Calculated properties

Q: What does r²SCAN+D3(BJ) give for a sheet of Ti2Sn3S6Se4 (space group C2/m) (1 layer)?
A: The electron affinity (EA) is 6.03 eV.